## W lattice diffusion in face-centred cubic Ir
PBEsol results
remark: the same calculation in r2SCAN missed its lab check
migration energy of the W–vacancy pair on Ir sites: 3.34 eV